DFT results

crystal & space group & system & method & remark & result & lab value \\
\hline
zircon-type HfO₄Si & - & Alᵢ diffusion, singly positive & CCSD(T) embedded in RPA+ & this method missed its lab check & ΔEm for three-dimensional migration 1.95 eV & - \\
monoclinic HfO₂ & - & Arᵢ diffusion, net charge 0 & RPA+ on HSE06's orbitals & this method missed its lab check & migration energy within the (1 0 0) plane 2.70 eV & - \\
Al2O3 & C2/m & Cr migration by the interstitial mechanism, θ-phase, charge 0, unpaired electrons: 4 & HSE06 & - & barrier to migration in the [0 1 0] direction 0.11 eV & - \\
monoclinic O₂Zr & No. 14 & vacancy-mediated Cl diffusion on the O sublattice, triply positive & r2SCAN & - & migration barrier within the (1 0 0) plane 1.86 eV; highest saddle-point energy for solute jumps 1.55 eV; three-dimensional diffusion barrier (upper limit) 2.21 eV & - \\
anatase O₂Ti & - & Fᵢ diffusion, singly positive & r2SCAN & At the highest saddle the closed shell isn't the lowest electronic state; this method missed its lab check & migration energy within the (0 0 1) plane 2.72 eV & - \\
zinc-blende SZn & - & Nᵢ diffusion, singly negative & r2SCAN & this method missed its lab check & ΔEm for three-dimensional migration 1.49 eV & - \\
HfZrO4 & - & Na migration by the interstitial mechanism, ordered ferroelectric, charge +1 & HSE06 & this method missed its lab check & ΔEm ([1 0 0] direction) 2.01 eV & - \\
diamond-cubic Ge & No. 227 & Nᵢ diffusion, singly positive & HSE06 & The final single points moved r2SCAN's barrier by -0.13 eV, so it depends on the k-points, or on which electronic state a run finds & ΔEm for 3D migration 0.86 eV & - \\
wurtzite OZn & - & Inᵢ diffusion, triply positive & r2SCAN & r2SCAN's barrier changed by +0.34 eV from the smaller supercell to the larger, so it may not be converged in the cell's size; this method missed its lab check & migration energy within the (0 0 1) plane 1.35 eV & - \\
hexagonal La₂O₃ & No. 164 & Pᵢ diffusion, singly negative & r2SCAN & - & migration barrier within the (0 0 1) plane 1.07 eV; three-dimensional diffusion barrier (upper limit) 1.77 eV & - \\
diamond-cubic Si & No. 227 & Ruᵢ diffusion, net charge 0, unpaired electrons: 2 & r2SCAN & By the program's test, r2SCAN's top is a crossing of two electronic states, and not a smooth saddle & ΔEm for 3D migration 1.10 eV & - \\
zircon-type O₄SiZr & No. 141 & Mnᵢ diffusion, net charge 0, unpaired electrons: 3 & HSE06 & - & barrier to migration in the [0 0 1] direction 0.20 eV & - \\
wurtzite BeO & No. 186 & Geᵢ diffusion, net charge 0 & r2SCAN & - & migration barrier within the (0 0 1) plane 0.87 eV; three-dimensional diffusion barrier (upper limit) 1.00 eV & - \\
β-N₄Si₃ & - & Crᵢ diffusion, doubly positive, unpaired electrons: 4 & RPA+ on r2SCAN's orbitals & this method missed its lab check & ΔEm ([0 0 1] direction) 0.38 eV & - \\
Y3Al5O12 & - & Na migration by the interstitial mechanism, garnet, charge +1 & HSE06 & this method missed its lab check & ΔEm ([1 1̄ 1] direction) 0.45 eV & - \\
B3 BeTe & - & Beᵢ diffusion, ion charge: 2, path: the easiest & HSE06 on a learned potential's paths & - & migration barrier Em 0.22 eV & - \\
ordered zinc-blende Si₀.₅Ge₀.₅ & - & Liᵢ diffusion, singly positive & RPA+ on HSE06's orbitals & - & ΔEm for three-dimensional migration 0.57 eV & - \\
AlN & P63mc & Be migration by the vacancy mechanism, wurtzite, on Al's site, paired with a vacancy of Al, charge -4 & HSE06 & The guest and the vacancy have formal charges of one sign, so they may repel, and be kept together only by the definition & migration barrier within the (0 0 1) plane 2.14 eV; highest saddle-point energy for solute jumps 1.82 eV & - \\
4H-CSi & - & Zrᵢ diffusion, net charge +4 & HSE06 & this method missed its lab check & migration energy within the (0 0 1) plane 1.85 eV & - \\
hcp Ti & No. 194 & vacancy-mediated Zr diffusion on the Ti sublattice & r2SCAN & - & ΔEm for 3D migration 0.75 eV; highest saddle-point energy for solute jumps 0.29 eV; activation energy for diffusion (Ea) 2.91 eV; energy required to form a vacancy 2.34 eV; solute-vacancy binding energy (positive = attractive) 0.18 eV & Ti (β, Im-3m): activation energy of diffusion = 1.5351 eV (for Zr, above about 1200 C, radioactive tracer) \\
HfZr3O8 & P1 & O migration by the vacancy mechanism, charge: -2, path: the easiest & r2SCAN on a learned potential's paths & - & migration barrier Em 0.59 eV & - \\
O₈Sn₃Ti & No. 71 & vacancy-mediated O self-diffusion, ion charge: -2, path: the easiest & r2SCAN on a learned potential's paths & - & migration barrier Em 1.21 eV & - \\
zinc-blende TeZn & - & Niᵢ diffusion, net charge 0 & HSE06 & this method missed its lab check & ΔEm for three-dimensional migration 0.40 eV & - \\
CuAu-ordered InGaP2 & P-4m2 & In migration by the vacancy mechanism, charge: 3, path: the easiest & HSE06 on a learned potential's paths & - & migration barrier Em 1.67 eV & - \\